Simulation summary

crystal	symmetry	case	functional	remark	NQCC of ¹¹⁵In [MHz]	EFG asymmetry parameter η	net spin within the atom's Voronoi cell [electrons]
monoclinic InGaZnO4	P2/m, no. 10	V_Ga center, Ga and Zn ordered in rows, charge -2, spin 1/2, about Cs symmetry, nucleus: In with 6 O at 2.10 to 2.25 Å, 3.49 Å from the atom with the most spin	DFT-HSE06	this charge is never the stable one; a lower, rearranged state exists; the state is in doubt	193	0.32	-0.001